DFT results

Compound	Space group	Theory	Result
Y2ZnFeO6	P21/c	r2SCAN+U	theoretical min. direct gap 0.54 eV
1T-NiTe₂	P3̄m1	r2SCAN+rVV10	occupied Ni d-band center -2.60 eV